crystal  space group  method  result  observed
LaAsS3  P21/m, #11  r2SCAN + SOC  SOC-induced valence-band spin splitting 0.00 meV; valence-band spin-splitting strength αv 0.00 eV Å; conduction-band spin splitting Δc 0.00 meV; SOC-induced spin-splitting parameter α (conduction band) 0.00 eV Å  -
Al2BiP  I-42d  r2SCAN+rVV10  first-neighbor distance r(Al–P) 2.39 Å; first-neighbor distance r(Al–Bi) 2.71 Å  -
Pr3NS3  Pnma, #62  DFT-r2SCAN  main component Vzz of the EFG tensor at N 0.93 ×10²¹ V/m²; N-site field-gradient asymmetry parameter 0.26; modulus of the nitrogen nuclear quadrupole coupling e²Qq/h 0.459 MHz; frequency of the uppermost N NQR line 0.375 MHz  -
BaHgF6  R-3m  DFT-r2SCAN  volume per atom 15.6 Å^3/atom  -
LaNiRhGaP  P4/nmm, #129  DFT-r2SCAN  wavelength of the reflectance dip 440 nm; dip reflectance 40 %  -
BaAu2Te2  I41/amd, #141  r2SCAN+rVV10  mh (∥ ab) 0.47 m₀; hole eff. mass (c direction) 0.65 m₀  -
CrAsO4  Cmcm, #63  r2SCAN+U  elastic constant C44 105 GPa; elastic constant C55 74.0 GPa; elastic constant C66 58.3 GPa  -
SrAg2Au  Cmcm  DFT-r2SCAN  bare Drude plasma energy 4.35 eV; minimum unscreened plasma energy over polarizations 3.19 eV; position of the lowest plasmon resonance 6.77 eV; LSPR quality factor −ε′/ε″ (λ = 633 nm) 0.65; percentage of solar radiation absorbed by an opaque slab 35 %; T_vis of a 10 nm film 32 %  -
FeTiAsO6  P-31c, #163  r2SCAN + SOC  magneto-crystalline anisotropy energy density K_MCA -0.32 MJ/m³; E_MAE -0.18 meV per magnetic atom  -
MgAl2Se4  P-42m, #111  r2SCAN + SOC  SOC-induced valence-band spin splitting 0.00 meV; conduction-band spin splitting Δc 0.00 meV  -
C6H3OP  Pnma, #62  r2SCAN+rVV10  hole effective mass along b 1.6 m₀; hole effective mass along a 4.8 m₀; hole eff. mass (c direction) 5.1 m₀  -
SrCuNpO5  P-1, #2  DFT-HSE06  calculated Eg^dir 2.86 eV  -
Fr2PCl7  Fm-3m, #225  r2SCAN+rVV10  calculated Eg^dir 1.69 eV; calculated band gap including spin-orbit coupling 1.25 eV; calculated lowest direct bandgap including spin-orbit interaction 1.68 eV  -
Ni3In7  Im-3m, #229  DFT-r2SCAN  volume per atom 19.4 Å^3/atom  -
LiBaPaTe3  P21/m  r2SCAN+rVV10  saturation magnetisation μ_0M_s 0.11 T; P(EF) 32 %  -
Cs2ZnBr4  P21/m, #11  DFT-HSE06  calculated Eg^dir 5.02 eV; calculated band gap including spin-orbit coupling 4.94 eV  -
Cs2Pd2ThTe4  C2/m, #12  r2SCAN+rVV10  density of states at the Fermi energy including spin-orbit interaction 0.40 per eV per atom  -
LiTiCoSi  F-43m, #216  DFT-r2SCAN  E_form -0.59 eV per atom  -
La2Mg17Ru4  I-42m, #121  DFT-r2SCAN  5d-projected electron count per La site in the occupied bands 2.9; La 5d-band center vs. EF (occupied states) -2.33 eV; 4f-projected electron count per La site in the occupied bands 0.4; La 4f-band center vs. EF (occupied states) -1.35 eV; 4d-projected electron count per Ru site in the occupied bands 8.0; Ru 4d-band center vs. EF (occupied states) -1.92 eV  -
Y2WO3(SeO3)3  P-1, #2  DFT-r2SCAN  effective hole mass at 26 degrees from the direction perpendicular to the a–c plane 3.9 m₀; effective mass of holes at an angle of 18° to [10−1] 6.7 m₀; effective mass of holes at an angle of 16° to [111] 8.0 m₀  -
La(BH4)3  Fm-3c, #226  r2SCAN + SOC  SOC-induced valence-band spin splitting 0.00 meV; valence-band spin-splitting strength αv 0.00 eV Å; conduction-band spin splitting Δc 0.00 meV; SOC-induced spin-splitting parameter α (conduction band) 0.00 eV Å  -
Hf2Pd3Pt  P4mm, #99  DFT-r2SCAN  elastic constant C11 211 GPa; elastic constant C12 190 GPa; elastic constant C13 136 GPa; elastic constant C33 272 GPa; elastic constant C44 67.0 GPa; elastic constant C66 105 GPa  -
Ca2Ag2Zn3  C2/m, #12  DFT-r2SCAN  color coordinate L* 89; CIE 1976 a* coordinate -1; b* coordinate in CIELAB colour space 4; CIELAB chroma C* 4  -
AgAu4Zn10  R-3m, #166  DFT-r2SCAN  volume per atom 18.0 Å^3/atom  -
La4Ni2Ag3  P2/m  DFT-r2SCAN  ε″ (interband, 0.5 eV) 80; ε″ (interband, 0.75 eV) 42; ε″ (interband, 1 eV) 35; ε″ (interband, 1.25 eV) 24; ε″ (interband, 1.5 eV) 22; ε″ (interband, 2 eV) 15  -
PdRhTeO6  P-31c, #163  DFT-r2SCAN  first-neighbor distance r(Te–O) 1.95 Å; first-neighbor distance r(Rh–O) 2.00 Å; first-neighbor distance r(Pd–O) 2.16 Å  -
TlBa2ReO6  R-3, #148  DFT-r2SCAN  effective mass of electrons 1.10 m₀  -
Mo2Si  I4/mcm, #140  DFT-r2SCAN  B0 260 GPa  -
FrAg3S2  P-3m1, #164  r2SCAN + SOC  SOC-induced valence-band spin splitting 0.00 meV; valence-band spin-splitting strength αv 0.00 eV Å; conduction-band spin splitting Δc 0.00 meV; SOC-induced spin-splitting parameter α (conduction band) 0.00 eV Å  -
Gd2Ge2O7  P1, #1  DFT-r2SCAN  shear modulus G 47.6 GPa; elastic modulus (E) 126 GPa; Poisson ratio 0.33; ρ 6.63 g cm⁻³; bulk modulus (K) 119 GPa; A^U 0.85  Gd2Ge2O7 (phase not stated): density = 6.7 g/cm³
Cs2RhO3  Cmcm, #63  r2SCAN+rVV10  Curie-Weiss temperature θCW -4.2 K  -
CsKPdTe2  Imm2, #44  DFT-HSE06  calculated bandgap 1.14 eV  -